Relaxed structures from a DFT study of interstitial H near the interface of SiO2 on GaN(1-100)

They can include metastable forms and reference structures, such as a clean host or a free molecule. Learned potentials proposed many of the starting structures, and made any amorphous part.

A periodic cell (Ga80H5N80O70Si35, net moment 1 μB), relaxed in r2SCAN:
270
Lattice="12.7344 0 0 0 10.3688 0 -0.7418 0.9081 25.2844" pbc="T T T"
N 0.828 9.835 0.098
N 10.882 4.706 0.413
Ga 1.344 7.963 0.527
Ga 10.895 2.734 0.594
N 4.573 4.872 0.61
Ga 1.423 2.765 0.687
N 7.705 4.623 0.692
N 1.387 4.733 0.662
Ga 10.889 7.931 0.682
Ga 7.716 8.024 0.708
N 10.762 9.885 0.665
Ga 4.607 2.911 0.791
Ga 4.53 8.089 0.824
Ga 7.732 2.71 0.938
N 4.633 10.033 0.879
N 7.677 9.99 0.907
Ga 12.458 0.247 1.507
Ga 12.469 5.401 1.476
N 12.51 2.189 1.569
Ga 9.326 5.362 1.553
Ga 2.958 5.484 1.586
N 9.312 7.306 1.647
N 12.523 7.347 1.58
N 2.874 7.449 1.649
Ga 9.307 0.22 1.74
N 9.397 2.165 1.731
N 3.014 2.306 1.702
Ga 6.162 5.442 1.654
N 6.14 7.383 1.699
Ga 3 0.338 1.769
N 6.116 2.227 1.833
Ga 6.153 0.288 1.864
Ga 12.518 2.824 3.418
N 2.973 4.842 3.439
N 9.347 4.778 3.425
N 12.506 4.783 3.355
Ga 12.534 8.003 3.413
N 12.532 9.97 3.369
Ga 9.373 2.827 3.528
Ga 2.977 2.888 3.523
N 6.153 4.816 3.495
Ga 2.934 8.044 3.499
Ga 6.157 8.015 3.536
Ga 9.344 7.976 3.48
N 9.348 9.934 3.54
Ga 6.153 2.869 3.611
N 3.005 9.989 3.578
N 6.162 9.964 3.634
Ga 1.351 5.442 4.344
Ga 10.946 5.423 4.349
Ga 10.965 0.224 4.386
Ga 1.363 0.257 4.373
N 1.364 2.215 4.383
N 10.966 2.181 4.412
Ga 7.769 5.431 4.397
Ga 4.551 5.461 4.407
N 1.352 7.391 4.414
N 4.535 7.402 4.426
N 7.759 7.374 4.435
N 10.959 7.373 4.389
Ga 7.777 0.238 4.477
Ga 4.566 0.265 4.502
N 4.547 2.22 4.472
N 7.777 2.197 4.456
Ga 1.366 2.842 6.223
Ga 10.946 2.834 6.24
N 1.367 4.799 6.195
N 4.563 4.808 6.245
N 7.765 4.793 6.239
N 10.94 4.79 6.202
Ga 10.961 8.013 6.236
N 1.368 9.983 6.221
N 10.957 9.967 6.229
Ga 7.772 2.84 6.28
Ga 4.56 2.855 6.287
Ga 1.372 8.029 6.252
Ga 4.547 8.028 6.273
Ga 7.761 8.017 6.271
N 4.562 9.976 6.311
N 7.766 9.968 6.297
Ga 2.953 5.442 7.143
N -0.211 2.198 7.161
N 2.954 2.204 7.152
N 6.17 2.205 7.177
N 9.364 2.198 7.189
Ga 6.169 5.436 7.159
Ga 9.362 5.427 7.159
Ga 12.521 5.432 7.15
N -0.196 7.384 7.207
N 2.953 7.393 7.205
N 6.149 7.385 7.176
N 9.371 7.378 7.162
Ga -0.202 10.611 7.165
Ga 2.95 10.617 7.172
Ga 6.162 10.616 7.189
Ga 9.373 10.611 7.169
Ga -0.219 2.84 8.987
Ga 2.964 2.842 8.975
Ga 6.173 2.847 9.004
Ga 9.35 2.839 9.029
N -0.216 4.797 8.994
N 2.959 4.8 8.976
N 6.177 4.799 9
N 9.359 4.789 9.002
Ga 6.148 8.021 9.016
Ga 9.378 8.021 8.993
N -0.201 9.969 8.998
N 2.96 9.975 9.001
N 6.155 9.97 9.007
N 9.362 9.976 9.001
Ga -0.175 8.021 9.061
Ga 2.959 8.031 9.063
N 1.374 2.181 9.866
N 4.57 2.189 9.872
N 10.94 2.204 9.95
Ga 4.563 5.445 9.881
Ga 7.776 5.411 9.943
Ga 1.374 5.458 9.912
N 7.772 7.363 9.867
Ga 1.383 10.585 9.945
Ga 4.554 10.598 9.92
Ga 7.748 10.629 9.89
Ga 10.953 10.613 9.921
N 7.749 2.216 9.962
Ga 10.936 5.417 9.956
N 4.553 7.395 9.987
N 10.959 7.37 9.956
N 1.405 7.403 10.084
Ga 1.383 2.872 11.643
Ga 4.559 2.848 11.67
N 1.366 4.834 11.722
N 4.569 4.805 11.684
Ga 7.783 8.039 11.652
N 4.537 9.961 11.74
N 7.732 9.983 11.688
N 10.956 9.957 11.736
Ga 7.722 2.838 11.824
Ga 10.948 2.852 11.787
N 7.795 4.78 11.805
N 10.914 4.799 11.808
Ga 10.965 8.009 11.778
N 1.391 9.935 11.768
Ga 4.581 8.027 11.853
Ga 1.418 8.014 12.019
N 2.957 2.229 12.526
N -0.156 2.149 12.621
N 6.259 7.338 12.616
Ga 9.334 10.588 12.608
N 6.097 2.142 12.728
N 9.345 2.152 12.656
Ga 2.989 5.412 12.656
Ga 6.154 5.382 12.659
N 9.331 7.426 12.658
Ga -0.195 10.548 12.705
Ga 6.141 10.548 12.676
Ga 2.965 10.617 12.73
Ga -0.208 5.371 12.756
Ga 9.351 5.446 12.815
N -0.236 7.324 12.911
N 3.108 7.365 13.113
H 9.375 2.429 13.64
Si 2.902 2.865 14.169
O 5.999 4.412 14.191
O 2.892 4.452 14.161
O 6.106 9.54 14.202
O 9.175 9.778 14.206
H 2.879 10.292 14.206
Si 0.044 2.764 14.252
Si 5.766 2.839 14.334
O -0.181 4.346 14.262
Si 6.384 7.967 14.264
Si 9.23 8.182 14.267
O -0.214 9.614 14.281
Si 12.163 8.073 14.518
O 9.484 5.047 14.593
O 1.515 2.303 14.792
O 4.281 2.356 14.829
Si 3.643 7.469 14.889
O 7.841 7.6 14.9
O 5.224 7.074 14.954
O 10.618 7.754 14.953
O 11.656 1.932 15.065
O 6.686 2.151 15.435
O 0.186 7.364 15.75
O 3.69 8.915 15.666
O 2.875 6.437 15.862
Si 9.374 4.729 16.166
O 7.914 4.145 16.505
Si 11.382 2.314 16.608
O 10.399 3.563 16.614
Si 7.288 2.71 16.821
O 8.265 1.488 17.149
O 0.051 2.745 17.269
O 9.617 5.899 17.256
Si 3.923 9.18 17.264
O 10.797 1.056 17.433
Si 0.124 7.595 17.366
Si 2.817 6.426 17.495
O 0.419 9.181 17.529
O 2.823 10.314 17.636
O 1.274 6.608 17.946
O 3.666 7.729 17.958
O 5.324 9.652 17.958
O 6.316 2.971 18.068
Si 9.378 1.104 18.213
O 3.445 5.112 18.193
O 11.51 7.3 18.186
Si 1.454 10.002 18.445
Si 10.145 6.556 18.629
Si 0.448 2.515 18.816
O 9.06 10.055 18.84
O 0.827 0.971 19.051
O 1.66 3.474 19.135
O 8.983 7.539 19.161
O 9.42 2.278 19.332
O 4.166 2.788 19.366
Si 3.129 4.015 19.356
Si 5.755 2.562 19.516
O 1.837 8.999 19.629
Si 5.66 9.852 19.561
O 6.075 1.02 19.829
O 11.966 2.936 19.773
O 10.46 5.61 19.933
Si 8.575 8.921 19.862
O 6.956 8.979 20.026
Si 10.602 2.413 20.437
O 4.332 9.542 20.457
O 6.393 3.426 20.738
Si 2.95 8.731 20.747
O 3.181 4.626 20.844
O 3.334 7.182 20.777
O 10.867 0.925 20.974
O 8.182 5.336 21.153
O 5.505 5.84 21.225
Si 9.784 5.098 21.326
O 9.405 9.121 21.26
O 10.113 3.518 21.501
Si 6.707 4.794 21.54
Si 3.902 5.888 21.505
O 12.044 8.971 21.728
Si 10.718 9.922 21.808
O 2.125 9.062 22.083
O 10.361 5.792 22.708
Si 0.633 9.268 22.667
O 0.436 10.909 22.817
O 3.474 5.872 23.078
O 6.712 4.682 23.166
O 10.575 10.451 23.343
O 8.182 11.039 23.8
O 8.271 6.62 23.937
O 5.391 11.074 23.906
O 2.589 11.174 23.947
O 0.57 8.415 24.04
Si 1.037 1.275 24.113
Si 9.875 6.483 24.103
O 5.636 6.838 24.11
Si 6.9 5.867 24.245
Si 9.7 1.032 24.301
O 0.801 2.833 24.348
O 10.066 2.593 24.373
Si 4.042 6.672 24.353
O 10.429 7.948 24.382
Si 6.834 1.168 24.545
Si 3.998 1.293 24.548
O 4.016 2.889 24.541
O 3.495 8.155 24.522
H 7.044 8.732 24.486
O 6.934 2.741 24.664
H -0.668 10.443 24.742
H 0.671 5.968 24.976

A periodic cell (Ga80H5N80O70Si35, charge -1), relaxed in r2SCAN:
270
Lattice="12.7344 0 0 0 10.3688 0 -0.7418 0.9081 25.2844" pbc="T T T"
N 10.88 4.683 0.429
Ga 11.129 8.007 0.546
Ga 1.208 8.076 0.515
Ga 10.887 2.726 0.619
N 4.561 4.879 0.629
Ga 1.398 2.788 0.685
N 7.704 4.635 0.709
N 1.38 4.733 0.683
Ga 7.764 8.032 0.696
N 10.781 9.979 0.672
N 1.522 10.1 0.653
Ga 4.585 2.922 0.818
Ga 4.513 8.086 0.811
N 4.623 10.043 0.839
N 7.676 10.002 0.917
Ga 7.722 2.73 0.983
Ga 12.515 0.232 1.471
Ga 9.348 5.413 1.537
Ga 12.464 5.369 1.519
N 12.504 2.189 1.588
Ga 2.933 5.524 1.584
N 9.389 7.351 1.591
N 2.869 7.456 1.646
Ga 9.315 0.236 1.744
Ga 3.003 0.312 1.72
N 2.985 2.266 1.7
Ga 6.16 5.46 1.656
N 12.534 7.253 1.709
N 6.153 7.397 1.688
N 9.383 2.18 1.758
Ga 6.138 0.284 1.851
N 6.097 2.228 1.854
Ga 12.504 2.799 3.432
N 12.496 4.744 3.405
N 2.961 4.83 3.441
N 9.342 4.794 3.426
Ga 9.362 7.974 3.432
N 12.52 9.959 3.378
Ga 9.366 2.843 3.539
Ga 2.957 2.876 3.511
N 6.144 4.819 3.503
Ga 2.92 8.029 3.476
Ga 6.153 8.014 3.52
Ga 12.521 7.985 3.454
N 9.337 9.934 3.544
N 2.969 9.99 3.523
Ga 6.139 2.871 3.623
N 6.141 9.965 3.629
Ga 1.342 5.432 4.349
Ga 1.345 0.24 4.37
Ga 10.956 0.214 4.379
N 1.357 2.196 4.396
N 10.949 2.171 4.431
Ga 7.764 5.44 4.389
Ga 10.939 5.423 4.358
Ga 4.535 5.461 4.399
N 1.359 7.381 4.444
N 4.529 7.403 4.427
N 7.763 7.381 4.42
N 10.939 7.369 4.423
Ga 7.765 0.237 4.464
Ga 4.533 0.258 4.472
N 4.527 2.215 4.475
N 7.766 2.199 4.466
Ga 1.356 2.836 6.223
Ga 10.935 2.83 6.244
N 1.36 4.792 6.212
N 4.552 4.806 6.248
N 7.755 4.795 6.241
N 10.928 4.785 6.221
Ga 10.944 8.011 6.245
N 1.361 9.976 6.228
N 10.944 9.965 6.239
Ga 7.76 2.841 6.279
Ga 4.545 2.853 6.281
Ga 1.368 8.021 6.261
Ga 4.537 8.025 6.263
Ga 7.756 8.017 6.252
N 4.541 9.976 6.294
N 7.752 9.969 6.294
Ga 2.945 5.439 7.144
N 2.944 2.2 7.161
N 6.156 2.203 7.179
N 9.349 2.197 7.199
N 12.514 2.193 7.17
Ga 6.159 5.437 7.152
Ga 9.349 5.427 7.16
Ga 12.511 5.428 7.153
N -0.205 7.38 7.221
N 2.951 7.39 7.22
N 6.143 7.386 7.174
N 9.354 7.377 7.175
Ga 2.94 10.615 7.168
Ga 6.145 10.614 7.171
Ga 9.358 10.61 7.164
Ga 12.521 10.607 7.162
Ga -0.23 2.838 8.987
Ga 2.954 2.841 8.973
Ga 6.161 2.847 8.999
Ga 9.338 2.838 9.029
N -0.226 4.795 9.005
N 2.95 4.799 8.985
N 6.166 4.8 9.002
N 9.347 4.788 9.011
Ga 6.138 8.021 9.007
Ga 9.363 8.021 8.995
N -0.211 9.968 9.005
N 2.95 9.974 9.005
N 6.14 9.971 8.999
N 9.348 9.976 9.005
Ga -0.186 8.019 9.064
Ga 2.952 8.029 9.064
N 1.364 2.18 9.87
N 4.56 2.189 9.875
Ga 4.554 5.445 9.88
Ga 7.763 5.411 9.942
Ga 1.364 5.458 9.914
N 7.758 7.363 9.873
Ga 1.372 10.584 9.944
Ga 4.545 10.598 9.915
Ga 7.733 10.629 9.883
Ga 10.941 10.612 9.919
N 7.736 2.216 9.965
N 10.928 2.203 9.954
Ga 10.924 5.416 9.957
N 4.546 7.395 9.992
N 10.946 7.37 9.965
N 1.396 7.402 10.093
Ga 1.374 2.873 11.641
Ga 4.549 2.849 11.668
N 1.356 4.835 11.728
N 4.559 4.806 11.688
Ga 7.769 8.038 11.653
N 4.527 9.962 11.74
N 7.718 9.983 11.687
N 10.944 9.957 11.74
Ga 7.71 2.838 11.821
Ga 10.937 2.851 11.785
N 7.783 4.78 11.809
N 10.903 4.799 11.814
Ga 10.952 8.008 11.782
N 1.38 9.935 11.772
Ga 4.571 8.027 11.85
Ga 1.405 8.014 12.02
N 2.948 2.23 12.527
N -0.165 2.149 12.618
N 6.247 7.337 12.621
Ga 9.321 10.587 12.605
N 6.085 2.143 12.729
N 9.334 2.152 12.656
Ga 2.979 5.414 12.658
Ga 6.143 5.381 12.661
N 9.316 7.424 12.664
Ga -0.207 10.547 12.706
Ga 6.129 10.548 12.675
Ga 2.955 10.617 12.728
Ga -0.218 5.371 12.759
Ga 9.34 5.441 12.82
N -0.248 7.324 12.921
N 3.098 7.367 13.116
H 9.362 2.428 13.64
Si 0.034 2.762 14.247
Si 2.893 2.865 14.168
O 5.991 4.411 14.195
O 2.885 4.452 14.163
O 6.093 9.54 14.203
O 9.159 9.779 14.205
H 2.877 10.292 14.206
Si 5.756 2.839 14.333
O -0.19 4.344 14.265
Si 6.37 7.967 14.267
Si 9.215 8.183 14.269
O -0.228 9.616 14.286
Si 12.148 8.075 14.527
O 9.478 5.029 14.597
O 1.505 2.301 14.788
O 4.271 2.357 14.831
Si 3.63 7.473 14.89
O 7.827 7.6 14.905
O 11.643 1.922 15.047
O 5.21 7.074 14.958
O 10.601 7.757 14.957
O 6.678 2.145 15.428
O 3.682 8.914 15.675
O 0.161 7.374 15.769
O 2.849 6.443 15.854
Si 9.376 4.705 16.17
O 7.917 4.121 16.514
Si 11.379 2.283 16.597
O 10.403 3.538 16.617
Si 7.28 2.688 16.821
O 8.254 1.46 17.133
O 0.06 2.694 17.246
O 9.626 5.873 17.255
Si 3.909 9.167 17.279
O 10.787 1.018 17.401
Si 0.1 7.591 17.389
Si 2.796 6.419 17.488
O 0.394 9.175 17.565
O 2.805 10.297 17.643
O 1.256 6.6 17.948
O 3.655 7.71 17.96
O 5.309 9.635 17.973
O 6.297 2.948 18.058
Si 9.368 1.044 18.186
O 3.428 5.099 18.167
O 11.491 7.283 18.212
Si 1.446 9.988 18.474
Si 10.131 6.517 18.647
Si 0.444 2.504 18.804
O 9.048 9.976 18.763
O 0.841 0.97 19.074
O 1.638 3.486 19.125
O 8.948 7.48 19.168
O 9.405 2.187 19.33
Si 3.11 4.022 19.35
O 4.141 2.788 19.356
Si 5.73 2.553 19.511
O 1.843 8.976 19.64
Si 5.649 9.843 19.577
O 11.934 2.934 19.714
O 6.058 1.015 19.824
Si 8.575 8.887 19.845
O 10.444 5.559 19.937
O 6.956 8.978 20.03
Si 10.608 2.348 20.411
O 4.323 9.548 20.475
O 6.357 3.421 20.728
O 3.163 4.659 20.822
Si 2.925 8.771 20.807
O 10.967 0.865 20.903
O 3.304 7.221 20.876
O 8.169 5.284 21.146
O 5.49 5.84 21.215
O 9.444 9.104 21.206
Si 9.768 5.026 21.329
O 10.092 3.44 21.472
Si 6.683 4.782 21.542
Si 3.89 5.896 21.531
O 12.068 8.961 21.829
Si 10.739 9.907 21.81
O 2.088 9.202 22.097
O 10.351 5.687 22.712
Si 0.63 9.233 22.822
O 3.477 5.833 23.102
O 6.675 4.655 23.159
O 0.323 10.802 23.2
O 10.478 10.508 23.271
O 2.636 0.929 23.84
O 8.181 11.085 23.826
O 8.27 6.548 23.92
O 5.418 11.119 23.89
Si 9.875 6.409 24.102
O 5.638 6.807 24.107
O 0.753 8.27 24.106
Si 9.711 1.087 24.298
Si 1.102 1.291 24.3
Si 6.891 5.83 24.254
O 10.437 7.866 24.305
O 10.055 2.657 24.352
O 0.765 2.857 24.352
Si 4.045 6.66 24.365
Si 4.024 1.34 24.517
O 3.547 8.161 24.497
H 7.022 8.735 24.471
Si 6.843 1.203 24.568
O 4.068 2.937 24.561
O 6.941 2.776 24.703
H 0.646 6.011 25.011
H 11.79 9.642 25.09

A periodic cell (Ga80H5N80O70Si35, net moment 1 μB), relaxed in r2SCAN:
270
Lattice="12.7344 0 0 0 10.3688 0 -0.7418 0.9081 25.2844" pbc="T T T"
N 10.892 4.717 0.418
Ga 10.888 2.75 0.611
N 4.574 4.841 0.63
Ga 1.4 8.046 0.612
N 10.834 9.897 0.645
N 1.488 10.033 0.607
Ga 1.418 2.804 0.689
N 7.714 4.614 0.699
N 1.399 4.756 0.672
Ga 10.929 7.943 0.652
Ga 7.737 8.018 0.702
Ga 4.594 2.882 0.804
Ga 4.553 8.063 0.814
N 4.629 10.016 0.84
Ga 7.729 2.701 0.947
N 7.696 9.985 0.913
Ga 12.524 0.246 1.463
Ga 12.483 5.433 1.472
N 12.511 2.201 1.56
Ga 9.335 5.371 1.551
Ga 2.972 5.483 1.601
N 9.343 7.317 1.633
N 12.548 7.385 1.587
Ga 9.341 0.216 1.732
Ga 2.996 0.286 1.703
N 2.986 2.238 1.696
N 9.399 2.162 1.738
Ga 6.169 5.427 1.657
N 2.923 7.423 1.682
N 6.16 7.37 1.694
Ga 6.15 0.271 1.848
N 6.112 2.21 1.841
N 12.505 4.791 3.349
Ga 12.511 2.828 3.412
N 2.971 4.814 3.441
N 9.347 4.78 3.423
Ga 12.531 8.018 3.423
N 12.528 9.982 3.361
Ga 9.369 2.828 3.531
Ga 2.969 2.859 3.512
N 6.152 4.805 3.499
Ga 2.942 8.029 3.509
Ga 6.159 8.003 3.531
Ga 9.351 7.976 3.471
N 9.351 9.933 3.533
N 2.968 9.985 3.509
Ga 6.149 2.856 3.615
N 6.149 9.951 3.621
Ga 1.351 5.434 4.342
Ga 10.947 5.425 4.348
Ga 10.967 0.228 4.378
Ga 1.349 0.254 4.369
N 1.354 2.21 4.38
N 10.964 2.185 4.411
Ga 4.547 5.447 4.408
Ga 7.768 5.426 4.396
N 1.353 7.386 4.416
N 4.54 7.391 4.432
N 7.764 7.37 4.428
N 10.959 7.375 4.391
Ga 7.771 0.231 4.462
Ga 4.54 0.251 4.467
N 4.538 2.205 4.466
N 7.774 2.19 4.456
Ga 1.36 2.839 6.22
Ga 10.941 2.833 6.239
N 1.362 4.795 6.194
N 4.558 4.799 6.245
N 7.761 4.788 6.238
N 10.937 4.789 6.201
Ga 10.956 8.012 6.236
N 1.365 9.977 6.214
N 10.952 9.966 6.223
Ga 4.552 2.845 6.281
Ga 7.766 2.834 6.278
Ga 1.368 8.022 6.253
Ga 4.545 8.021 6.274
Ga 7.758 8.013 6.265
N 4.545 9.97 6.283
N 7.759 9.964 6.285
N 2.947 2.198 7.15
Ga 2.949 5.435 7.142
N 6.162 2.198 7.171
N 9.358 2.195 7.186
N 12.518 2.194 7.159
Ga 6.164 5.43 7.157
Ga 9.357 5.424 7.157
Ga 12.517 5.429 7.15
N -0.2 7.381 7.208
N 2.95 7.387 7.206
N 6.147 7.38 7.174
N 9.367 7.375 7.161
Ga -0.207 10.608 7.161
Ga 2.944 10.612 7.166
Ga 6.15 10.609 7.17
Ga 9.365 10.607 7.162
Ga -0.226 2.837 8.985
Ga 2.957 2.838 8.972
Ga 6.165 2.842 8.999
Ga 9.343 2.835 9.026
N -0.222 4.793 8.993
N 2.951 4.796 8.975
N 6.169 4.795 8.998
N 9.352 4.785 9
Ga 6.141 8.017 9.013
Ga 9.37 8.017 8.992
N -0.207 9.966 8.994
N 2.953 9.971 8.995
N 6.144 9.967 8.992
N 9.353 9.973 8.994
Ga -0.182 8.018 9.061
Ga 2.953 8.026 9.063
N 1.367 2.177 9.864
N 4.562 2.186 9.869
N 10.932 2.2 9.946
Ga 4.555 5.441 9.88
Ga 7.768 5.407 9.94
Ga 1.367 5.455 9.913
N 7.764 7.36 9.865
Ga 1.376 10.581 9.942
Ga 4.547 10.594 9.913
Ga 7.738 10.624 9.88
Ga 10.945 10.609 9.916
N 7.741 2.212 9.957
Ga 10.929 5.413 9.955
N 4.547 7.391 9.986
N 10.952 7.367 9.956
N 1.398 7.4 10.085
Ga 1.374 2.869 11.641
Ga 4.549 2.845 11.667
N 1.358 4.832 11.723
N 4.559 4.803 11.683
Ga 7.773 8.034 11.65
N 4.529 9.959 11.734
N 7.721 9.979 11.68
N 10.947 9.953 11.731
Ga 7.712 2.834 11.819
Ga 10.939 2.848 11.783
N 7.785 4.776 11.802
N 10.905 4.796 11.807
Ga 10.956 8.004 11.778
N 1.383 9.932 11.766
Ga 4.572 8.024 11.852
Ga 1.409 8.012 12.022
N 2.948 2.226 12.524
N -0.166 2.146 12.617
N 9.336 2.148 12.65
N 6.249 7.334 12.616
Ga 9.324 10.583 12.601
N 6.087 2.14 12.725
Ga 2.981 5.413 12.659
Ga 6.145 5.378 12.657
N 9.32 7.421 12.656
Ga -0.205 10.545 12.701
Ga 6.132 10.546 12.671
Ga 2.958 10.614 12.726
Ga -0.216 5.368 12.757
Ga 9.342 5.439 12.814
N -0.245 7.321 12.915
N 3.099 7.367 13.116
H 9.365 2.423 13.634
Si 0.032 2.758 14.249
Si 2.891 2.862 14.167
O 2.88 4.449 14.162
O 5.989 4.409 14.189
O 6.094 9.538 14.197
O 9.163 9.775 14.199
H 2.881 10.281 14.202
Si 5.755 2.837 14.331
O -0.194 4.34 14.261
Si 6.372 7.965 14.263
Si 9.218 8.179 14.264
O -0.227 9.614 14.278
Si 12.15 8.073 14.522
O 9.471 5.031 14.59
O 1.504 2.296 14.786
O 4.27 2.353 14.826
Si 3.631 7.477 14.897
O 7.829 7.597 14.899
O 5.211 7.076 14.955
O 10.605 7.751 14.951
O 11.643 1.921 15.055
O 6.672 2.146 15.432
O 3.683 8.916 15.689
O 0.169 7.377 15.762
O 2.854 6.444 15.861
Si 9.364 4.712 16.163
O 7.902 4.136 16.51
Si 11.372 2.294 16.601
O 10.388 3.543 16.61
Si 7.277 2.698 16.82
O 8.263 1.478 17.128
O 9.617 5.881 17.249
O 0.047 2.72 17.254
Si 3.9 9.171 17.293
O 10.789 1.037 17.428
Si 0.102 7.593 17.382
Si 2.79 6.42 17.494
O 0.407 9.173 17.568
O 2.802 10.306 17.665
O 1.247 6.594 17.949
O 3.633 7.718 17.978
O 5.295 9.636 18.002
O 6.309 2.943 18.072
Si 9.363 1.079 18.199
O 3.427 5.104 18.177
O 11.483 7.303 18.195
Si 1.439 9.996 18.485
Si 10.122 6.544 18.627
Si 0.434 2.513 18.808
O 9.026 10.026 18.804
O 0.811 0.973 19.074
O 1.644 3.475 19.128
O 8.939 7.512 19.144
O 9.398 2.241 19.331
Si 3.112 4.017 19.349
O 4.151 2.792 19.366
Si 5.738 2.554 19.522
Si 5.631 9.846 19.604
O 11.939 2.95 19.738
O 1.822 9.008 19.679
Si 8.554 8.902 19.845
O 6.048 1.016 19.856
O 10.44 5.604 19.934
O 6.939 8.977 20.052
Si 10.594 2.396 20.418
O 4.309 9.548 20.515
O 6.375 3.428 20.737
O 3.159 4.646 20.828
Si 2.913 8.757 20.824
O 10.905 0.91 20.939
O 3.299 7.208 20.87
O 8.168 5.326 21.158
O 5.487 5.841 21.23
O 9.425 9.101 21.215
Si 9.77 5.08 21.325
O 10.101 3.497 21.487
Si 6.69 4.792 21.543
Si 3.885 5.885 21.524
O 12.059 8.986 21.782
Si 10.717 9.915 21.787
O 2.072 9.11 22.148
O 10.353 5.768 22.709
Si 0.593 9.284 22.788
O 3.476 5.815 23.102
O 0.352 10.88 23.087
O 6.698 4.675 23.167
O 10.523 10.449 23.296
O 8.2 11.026 23.827
O 2.642 0.866 23.853
O 8.268 6.606 23.939
O 5.428 11.064 23.893
Si 9.874 6.475 24.099
O 5.629 6.821 24.129
O 0.544 8.436 24.16
Si 9.729 1.041 24.286
Si 1.108 1.288 24.262
Si 6.897 5.853 24.251
O 9.949 2.646 24.357
O 0.907 2.882 24.361
Si 4.037 6.632 24.368
O 10.431 7.94 24.364
Si 4.034 1.298 24.509
H 11.747 1.859 24.497
O 4.079 2.894 24.549
O 3.478 8.113 24.527
H 7.042 8.723 24.481
Si 6.857 1.166 24.552
O 6.944 2.739 24.671
H 0.692 6.006 24.991
